crystal	symmetry	system	method	V/N [Å³/atom]
NiCoSi$_{4}$	P4/mmm	-	GGA-PBE	13.0
Y3TlZnP4	P-43m	-0.8% uniaxial strain along [111]	SevenNet-0 (machine-learned potential)	30.2
V$_{2}$Hf$_{3}$	P3m1	-	MACE-MPA-0 (machine-learned potential)	19.1
Mg2GeZnO4	Amm2	-	MACE-MPA-0 (machine-learned potential)	13.9
Pb$_{3}$SnSe$_{4}$	Pm$\bar{3}$m	-	DFT-LDA	26.6
Zn$_{3}$CaO$_{4}$	Amm2	biaxially strained by -2% in the (010) plane	r2SCAN meta-GGA	13.5
VNbN$_{2}$	P3m1	-	PET-OMAD-S (machine-learned potential)	11.6
WTiLi$_{2}$O$_{6}$	R3	at 3 GPa	GGA-PBEsol	10.1